rhombohedral LiScHf2O6 in R3, no. 146 (on the lattice of LiScPb2O6) was studied in evGW@r²SCAN, where its computed band gap E_g equals 7.73 eV.
Sr2HfSe4 in P21/m was studied in vdW-DF3-opt2, where its computed band gap E_g equals 2.09 eV.
monoclinic tin(IV) fluoride in C2/c, no. 15 (at 1 GPa) was studied in HISS, where its computed band gap E_g equals 6.70 eV.
Within evGW@r²SCAN, tetragonal ordered Ti0.75Zr0.25O2 in P-42m, no. 111 is found to have a computed band gap E_g of 4.76 eV.
hexagonal Ni2Cu2InBi in P-6m2, no. 187 was studied in DFT-HSE06, where its computed band gap E_g equals 0.00 eV.
trigonal Al4NPAs2 in P3m1, no. 156 was studied in DFT-r2SCAN, where its computed band gap E_g equals 0.27 eV.
monoclinic Nb2Ti3Si4 in P21/c, no. 14 was studied in DFT-r2SCAN, where its computed band gap E_g equals 0.00 eV.
Within HSE06+D3, monoclinic sulfur in C2/c, no. 15 is found to have a computed band gap E_g of 3.23 eV. When S (Fddd) is measured, the band gap is 2.6 eV (300 K).
Within DFT-HSE06, cubic yttrium hexaboride in Pm-3m, no. 221 (+3% uniaxial strain along [111]) is found to have a computed band gap E_g of 0.00 eV.
Within DFT-HSE06, B1 neptunium monosulfide is found to have a computed band gap E_g of 0.00 eV.
Within HSE12, orthorhombic Pt7Ni5 in Pmm2, no. 25 (-1% biaxial strain in the (010) plane) is found to have a computed band gap E_g of 0.00 eV.
BSe in R-3m (at 3 GPa) was studied in HSE03, where its computed band gap E_g equals 2.13 eV.
Ti2TaIr in P4/mmm was studied in DFT-r2SCAN, where its computed band gap E_g equals 0.00 eV.
tetragonal Ta5WMn4 in P4/mmm, no. 123 was studied in HISS, where its computed band gap E_g equals 0.00 eV.
tetragonal PtIr4Al5 in P4/m, no. 83 was studied in DFT-PBEsol, where its computed band gap E_g equals 0.00 eV.
tetragonal Sr2Sc2O5 in P4/mmm, no. 123 was studied in DFT-PBEsol, where its computed band gap E_g equals 2.04 eV.
tetragonal In2Ga2AlSb5 in I-4m2, no. 119 was studied in MGGAC, where its computed band gap E_g equals 1.40 eV.
Within HSEsol, CsZnCoH6 in P312 is found to have a computed band gap E_g of 3.09 eV.
Within DFT-r2SCAN, W2Mo2Ni in P1 is found to have a computed band gap E_g of 0.00 eV.
tetragonal La5Ag4Cd in P4/mmm, no. 123 (+1% biaxial strain in the (001) plane) was studied in DFT-PBEsol, where its computed band gap E_g equals 0.00 eV.
NiPdZn10 in Imm2 was studied in MS-B86bl, where its computed band gap E_g equals 0.00 eV.
triclinic C4H24Cl2N8NiO8Se4 in P-1, no. 2 was studied in revPBE0, where its computed band gap E_g equals 4.94 eV.
Sr2CuO2I in R-3m (-0.8% biaxial strain in the (0001) plane) was studied in GW (G₀W₀@r²SCAN), where its computed band gap E_g equals 3.78 eV.
tetragonal Ag2Li2TiS4 in I-42m, no. 121 (+1% uniaxial strain along [001]) was studied in DFT-HSE06, where its computed band gap E_g equals 2.97 eV.
Within DFT-PBEsol, Ga3AlP2As2 in Fmm2 (+1.5% biaxial strain in the (100) plane, other dimensions held) is found to have a computed band gap E_g of 1.02 eV.
Within DFT-PBEsol, orthorhombic ordered Sn0.5Ge0.5Pb4 in Imm2, no. 44 is found to have a computed band gap E_g of 0.00 eV.
BaLa2CaS5 in I4/mcm was studied in DFT-PBEsol, where its computed band gap E_g equals 1.06 eV.
monoclinic BaSr3Au4Pb4 in C2/m, no. 12 (on the lattice of BaSr3Au4Sn4) was studied in DFT (LDA) (remark: doubtful: it relaxed to a cell whose proportions differ from the given one's by over 8%), where its computed band gap E_g equals 0.00 eV.
tetragonal Co6InSb in P4/mmm, no. 123 was studied in HSE12s, where its computed band gap E_g equals 0.00 eV.
Within DFT-HSE06, CaPbSeS in P4mm is found to have a computed band gap E_g of 0.98 eV.
Within DFT (LDA), cubic Fe3Cd in Pm-3n, no. 223 is found to have a computed band gap E_g of 0.00 eV.
Within DFT-PBEsol, tetragonal TaTiNb4Ge4 in P4/m, no. 83 (+2.25% biaxial strain in the (110) plane) is found to have a computed band gap E_g of 0.00 eV.